Crystal & Symmetry & Functional & Formation energy per atom [eV/atom] \\
\hline
Ag2AuF & R3m & r2SCAN meta-GGA & -0.53 \\
Ir3PtP2 & I41md & r2SCAN meta-GGA & -0.46 \\